Calculated properties

## silver zinc gallium telluride (AgZnGaTe3) in Cm
DFT (r2SCAN) results
density: 5.77 g/cm³
formation energy with respect to competing phases: 17 meV atom⁻¹
cohesive energy of the solid: 2.73 eV per atom

## intermetallic RbAg3Cd2 in Cmcm
DFT (r2SCAN) results
density: 6.77 g/cm³
formation energy with respect to competing phases: 12 meV atom⁻¹
cohesive energy of the solid: 1.96 eV per atom
N(E_F): 0.19 per eV per atom

## Ni5Ga3 in Cmmm
DFT (r2SCAN) results
density: 9.08 g/cm³
formation energy with respect to competing phases: -3 meV atom⁻¹
cohesive energy of the solid: 4.33 eV per atom
N(E_F): 0.48 per eV per atom

## SrLaCuS3 in Pnma
DFT (r2SCAN) results
density: 4.77 g/cm³
formation energy with respect to competing phases: -21 meV atom⁻¹
cohesive energy of the solid: 5.06 eV per atom

## palladium thallium arsenide (PdTl2As) in R3m
r2SCAN+rVV10 results
density: 9.63 g/cm³
formation energy with respect to competing phases: 39 meV atom⁻¹
cohesive energy of the solid: 3.22 eV per atom
N(E_F): 0.24 per eV per atom

## Zr15TiSi16 in Cm
DFT (r2SCAN) results
density: 5.53 g/cm³
formation energy with respect to competing phases: 8 meV atom⁻¹
cohesive energy of the solid: 6.11 eV per atom
N(E_F): 0.23 per eV per atom

## CaBiO3 in P21/c
r2SCAN+rVV10 results
density: 6.94 g/cm³
formation energy with respect to competing phases: 18 meV atom⁻¹
cohesive energy of the solid: 4.72 eV per atom

## Ni5S8 in F-43m
DFT (PBEsol) results
density: 4.56 g/cm³
formation energy with respect to competing phases: 38 meV atom⁻¹
N(E_F): 0.46 per eV per atom

## cadmium gallium selenide (Cd5Ga2Se8) in I-4m2
r2SCAN+rVV10 results
density: 5.48 g/cm³
formation energy with respect to competing phases: 24 meV atom⁻¹
cohesive energy of the solid: 2.98 eV per atom

## LaRh2Sn4 in Pnma
DFT (r2SCAN) results
density: 8.93 g/cm³
formation energy with respect to competing phases: -10 meV atom⁻¹
cohesive energy of the solid: 4.66 eV per atom
N(E_F): 0.31 per eV per atom

## zirconium titanium nitride (ZrTi4N) in C2/c
DFT (PBEsol) results
density: 5.29 g/cm³
formation energy with respect to competing phases: 49 meV atom⁻¹
N(E_F): 0.76 per eV per atom

## MgHg4Se5 in I-4m2
r2SCAN+rVV10 results
density: 7.15 g/cm³
formation energy with respect to competing phases: 31 meV atom⁻¹
cohesive energy of the solid: 2.30 eV per atom